Calculated properties

HISS run on arsenic substituting for a threefold-coordinated silicon atom bonded to three nitrogen atoms close to the interface of SiO₂ on Si₃N₄, 6.8 Å into the amorphous Si3N4 from interface 1 (remark: one site in one model; a metastable level in HSE06; the same calculation in HSE06 missed its lab check) finished: trap energy ET − EV for the +2/+1 transition, with respect to the a-Si₃N₄ valence band = 1.39 eV, trap energy ET − EV for the 0/-1 transition, with respect to the a-Si₃N₄ valence band = 3.74 eV, trap energy ET − EV for the -1/-2 transition, with respect to the a-Si₃N₄ valence band = 3.71 eV